Calculated properties

At the Boltzmann equation in r2SCAN, with Mo's mass set to 69.7 level, rhombohedral MoBO3 (R-3c, no. 167) (temperature: 300, mass of: Mo, mass: 69.7) shows a mean width of the phonons, as a share of their frequency, at 300 K by the Boltzmann equation in r2SCAN, with one element's mass changed of 0.64 %, a share of the lattice thermal conductivity that is tunnelling between modes at 300 K by the Boltzmann equation in r2SCAN, with one element's mass changed of 1.54 %, a share of the heat-carrying phonons' scattering that is by four-phonon collisions at 300 K by the Boltzmann equation in r2SCAN, with one element's mass changed of 3.7 % and a free path beyond which half of the heat is carried at 300 K by the Boltzmann equation in r2SCAN, with one element's mass changed of 77.5 nm.
According to Boltzmann equation in r2SCAN, with Sc's mass set to 175, AgScV2Te4 (P21/m) (temperature: 300, mass of: Sc, mass: 175.0) has a mean width of the phonons, as a share of their frequency, at 300 K by the Boltzmann equation in r2SCAN, with one element's mass changed of 5.18 %, a share of the lattice thermal conductivity that is tunnelling between modes at 300 K by the Boltzmann equation in r2SCAN, with one element's mass changed of 22.13 %, a share of the heat-carrying phonons' scattering that is by four-phonon collisions at 300 K by the Boltzmann equation in r2SCAN, with one element's mass changed of 14.8 % and a free path beyond which half of the heat is carried at 300 K by the Boltzmann equation in r2SCAN, with one element's mass changed of 19.8 nm.
At the Boltzmann equation in r2SCAN, with Sn's mass set to 72.6 level, tetragonal Sn2IrO6 (P42/mnm, no. 136) (temperature: 300, mass of: Sn, mass: 72.6) shows a mean width of the phonons, as a share of their frequency, at 300 K by the Boltzmann equation in r2SCAN, with one element's mass changed of 0.73 %, a share of the lattice thermal conductivity that is tunnelling between modes at 300 K by the Boltzmann equation in r2SCAN, with one element's mass changed of 1.30 %, a share of the heat-carrying phonons' scattering that is by four-phonon collisions at 300 K by the Boltzmann equation in r2SCAN, with one element's mass changed of 3.2 % and a free path beyond which half of the heat is carried at 300 K by the Boltzmann equation in r2SCAN, with one element's mass changed of 107.2 nm.